NbMnFeSi in F-43m; r2SCAN meta-GGA; me* (DOS): 0.63 m_0; effective density of states in the conduction band at 300 K: 1.2e+19 cm⁻³; gap to the next-higher conduction band: 0.70 eV; effective mass (holes): 0.89 m_0; hole density-of-states effective mass: 1.8 m_0; effective DOS Nv (T = 300 K): 6.1e+19 cm⁻³